1. diamond cubic Si (Fd3̄m), point defect Pt_Si, charge +1, spin 1/2, about C3v symmetry, nucleus: Si with 4 Si at 2.35 to 2.36 Å, 3.8 Å from the atom with the most spin, mean of 3 alike: HSE06 ∫(ρ↑ − ρ↓) dV over the atom's Voronoi cell 0.028 electrons, site-projected net spin of s character (PAW sphere) 0.002 electrons, p-projected spin magnetization within the atom's PAW sphere 0.012 electrons, Nd↑ − Nd↓ in the atom's PAW sphere 0.001 electrons
2. bare C54-TiSi2(001), Cl atom (in Cl4Ta; bonded to Ta, and to Ti of the surface; Cl-Ta 2.43 Å, Cl-surface Ti 2.43 Å; one of 2 alike) of reacted TaCl5 (split into Cl4Ta (on Si and Ti) and Cl (on Ti)), coverage 0.64 per nm²: PBEsol ΔSCF on r2SCAN+rVV10 geometries (remark: not checked against measurements; the thin slab distorts; the surface is metastable, as it has a lower form; other products may be lower) shift in chlorine 2p3/2 binding energy, referred to the vacuum level by adding the adsorbate-free surface's work function, from the average for nonequivalent Ta-bonded Cl atoms in TaCl₅ vapor -2.72 eV
3. hydrogen–vacancy complex (one H in V_O) in low-density amorphous InGaZnO₄ with ρ = 5.24 g/cm³, charge 0, with H bonded to Ga at 1.64 Å, Zn at 1.95 Å, and 2.58 Å from the nearest O: r²SCAN (remark: a learned potential made the glass) Bader charge on H -0.47 e
4. polar orthorhombic ZrO₂, point defect Be_Zr: r²SCAN (remark: this charge state isn't settled) d_min(Be–O), q = +3 1.65 angstrom, displacement of Be from the lattice site in charge state +3 0.86 angstrom, d_min(Be–O), q = +2 1.68 angstrom, displacement of Be from the lattice site in charge state +2 0.73 angstrom, d_min(Be–O), q = +1 1.60 angstrom, displacement of Be from the lattice site in charge state +1 0.95 angstrom
5. CH₃-terminated amorphous SiO₂ (4.1 Si-CH₃ nm⁻²), Al atom (in C2H6Al; bonded to 2 C, and to O of the surface) of reacted AlMe3 (split into C2H6Al (on O) and CH3 (on Si)), coverage 0.69 per nm²: r2SCAN+rVV10 (remark: one small patch, and a learned potential made the glass; other products may be lower) shortest Al–C bond length 1.94 angstrom, Al-C bond length (max) 1.95 angstrom, interatomic distance of the Al-O bond (adsorbate to substrate) 1.71 angstrom, height h above the top non-H atom of the adsorbate-free slab 1.0 angstrom
6. SiO₂ on Si(001), model 2, Si dangling bond (backed by three Si, a centre of the Pb family) near the interface, 1.2 Å into the Si from interface 2, total charge 0, reaction: Si-H + H2O → Si-OH + H2: r2SCAN+rVV10 (remark: one path at one site in one model; a route with other bond changes is lower; not checked against measurements) forward energy barrier 1.80 eV, Ea,rev 2.12 eV
7. cyclo[CH2CH2CH2CH2CH2CH2CH2CH2] adsorbed on Al-terminated θ-CuAl2(001): r2SCAN+rVV10//rev-vdW-DF2 (remark: the same calculation in rev-vdW-DF2 missed its lab check on binding energies) harmonic Gibbs free energy of adsorption at 10 Pa and 200 °C 0.68 eV, harmonic Gibbs free energy of adsorption at 10 Pa and 300 °C 0.93 eV, harmonic Gibbs free energy of adsorption at 10 Pa and 400 °C 1.17 eV
8. amorphous Al₂O₃ on an amorphous InGaZnO₄ substrate, O atom (bonded to 1 H at 0.97 Å, 1 Al at 1.94 Å and 1 Ga at 1.95 Å; bonded to the added H; 0.8 Å into the amorphous InGaZnO4 from the interface) at a Ga vacancy with added 2 H (charge +1; 2.0 Å into the amorphous InGaZnO4 from the interface) in a stack: HSE06 ΔSCF (remark: atoms' shifts narrowly missed their lab check; one small model of the interface; includes a wider rearrangement of the stack; a lower structure may be missing) O 1s chemical shift from the average binding energy in the bulk-like region of the amorphous InGaZnO₄ in the absence of the defect 1.36 eV
9. reaction cyclo[CCCHCHCCCHCH]* → CHCHCCCHCHCC* on Al/Ir-terminated IrAl(110): harmonic transition-state theory on RPBE//rev-vdW-DF2 log10(kf/s⁻¹) at 200 °C -4.9, log10(kf/s⁻¹) at 300 °C -1.6, log10(kf/s⁻¹) at 400 °C 0.7, log10(k_rev/s⁻¹) at 300 °C -2.8
10. Hf-substituted anatase TiO₂ (1 Hf on Ti sites per 8 formula units), (101) film at -2% biaxial strain, space group Cm, the ideal anatase cell's axes: PBEsol (remark: not checked against measurements; includes local shifts around the defects) site-averaged Ti polar displacement δa 0.022 angstrom, average polar displacement of Ti along b 0.000 angstrom, site-averaged Ti polar displacement δc 0.001 angstrom
11. bare Rh(111), surface Rh atom (bonded to 9 Rh, and to F of the adsorbate; level with the adsorbate-free surface's top heavy atom; one of 2 alike) beside intact adsorbed SF4, coverage 1.01 per nm²: PBEsol ΔSCF on r2SCAN+rVV10 geometries (remark: its lab check passed, but had no case like this) BE(Rh 3d5/2) relative to the Fermi edge with single-line experimental calibration 306.91 eV, Rh 3d5/2 chemical shift referenced to the substrate's own Rh 3d5/2 line -0.31 eV
12. ZrO₂, polar orthorhombic Pca21 structure, O sublattice 3.12% vacant with no charge compensation, stress-free, Zr32O62 cell, uniform polarization reversal through the tetragonal structure: r2SCAN+rVV10 average anion displacement relative to the cations 0.613 angstrom, effective charge per anion over the polarization reversal path -1.98 e
13. alpha-Al₂O₃, point defect La_Al, charge +2, spin 1, about C1 symmetry, nucleus: O with 3 Al at 1.87 to 1.95 Å, 1 O at 2.12 Å and 1 La at 2.22 Å, 2.12 Å from the atom with the most spin: DD-PBE0 on HSE06 geometries ¹⁷O hyperfine coupling (Axx + Ayy + Azz)/3 -38.5 MHz, b(¹⁷O) in A∥ = a + 2b -27.7 MHz, CQ(¹⁷O) -4.82 MHz, ∫(ρ↑ − ρ↓) dV over the atom's Voronoi cell 0.321 electrons
14. gaseous CrO(OH)⁻, quintet, anion of: hydroxooxochromium: ωB97X-D3(BJ) charge on the Cr atom from Hirshfeld population analysis (HPA) 0.09 e, partial charge (Hirshfeld) of the lone O on central Cr -0.66 e, OH group charge (Hirshfeld) -0.43 e, unpaired spin population on chromium from Hirshfeld analysis 3.97, Hirshfeld spin population of the monatomic O ligand on the central Cr -0.04, Hirshfeld fragment spin population ρ_spin of the hydroxo ligand 0.07
15. P at the Σ17 [001] (530) STGB in Mo (bcc), interstitial, 3.46 solute atoms per nm²: r²SCAN (remark: the solute changed the boundary's structure) closest P-Mo approach 2.37 angstrom, net Bader charge of the P solute atom -1.12 e, grain boundary expansion relative to the clean boundary, measured along the boundary normal 0.31 angstrom
16. reaction SiCl₃(a) → SiCl₂(a) + Cl(a) on PtSi(011), Si termination, b < a < c axis convention: harmonic transition-state theory on r2SCAN+rVV10//rev-vdW-DF2 (remark: the same calculation in rev-vdW-DF2 missed its lab check on barriers) log10(kf/s⁻¹) at 200 °C 7.6, log10(kf/s⁻¹) at 300 °C 8.5, log10(kf/s⁻¹) at 400 °C 9.1, log10 of the backward rate constant in site⁻¹ s⁻¹ at 300 °C and unit coverages 5.5